Q: What does r2SCAN+U give for K2NiO2 (space group I4/mmm)?
A: The maximum on-site magnetic moment is 1.36 Bohr magnetons, the magnetic polarization J is 0.00 T and the energy advantage of parallel spin alignment over the best alternative arrangement is -6 meV per magnetic atom.